Computed values

When Ni2Pt2CoFe (P-6m2) (at a pressure of 4 GPa) is calculated with PBEsol+DMFT, the calculated bandgap energy is 0.00 eV.
When YRh2Al2 (I4/mmm) (on the lattice of YCo2Al2) is calculated with HSE, the calculated bandgap energy is 0.00 eV.
When stannite copper cadmium tin sulphide (I-42m) ([110] axis strained uniaxially by -0.5%) is calculated with SCAN0, the calculated bandgap energy is 2.04 eV. Experiment gives unstrained Cu2CdSnS4 (I-42m) a band gap of 1.37 eV.
We ran GGA-PBEsol on Zn3Al4Ga (R-3m) (+2.4% shear strain between [1-100] and [11-20]) and found that its calculated bandgap energy is 0.00 eV.